{"compound": "non-crystalline InGaZnO4 formed by cooling at 270 kelvin per picosecond", "system": "Ga atom (bonded to 5 O; 2.81 Å from the defect) at interstitial H (charge +1; as a hydroxyl; nearest metals In at 2.6 Å, In at 2.7 Å, In at 2.8 Å, Ga at 2.8 Å and Zn at 2.9 Å)", "method": "r²SCAN", "remark": "not checked against measurements; a learned potential made the glass; includes a lasting rearrangement of the glass; without the cell's charged background, about 0.2 eV higher per unit of positive charge; with the core hole its sign may differ", "initial-state Ga 1s binding-energy shift (relative to its element's mean in the defect-free film) [eV]": 0.15, "initial-state Ga 1s binding-energy shift (relative to the same atom without the defect) [eV]": 0.10}